[PBEsol] La₆BiAs₃Te₂ (P1̄), neutral arsenic monovacancy (V_As) (site 1 of 2), 36 atoms/cell: DOS within ~0.4 eV of E_F = 0.468 states/eV per atom
[HISS] RbTi₅Se₈ (C2/m), neutral selenium monovacancy (V_Se) (site 3 of 4), 28 atoms/cell: DOS within ~0.4 eV of E_F = 0.127 states/eV per atom
[HSE06] ordered Mg₀.₅Zn₁.₅Ga (Immm), indium-on-magnesium substitution (In_Mg), 1 out of 6: DOS within ~0.4 eV of E_F = 0.260 states/eV per atom
[r2SCAN] Sc₂ZnAl₃ (P6₃/mmc), tin-on-zinc substitution (Sn_Zn), 1 out of 6: DOS within ~0.4 eV of E_F = 0.612 states/eV per atom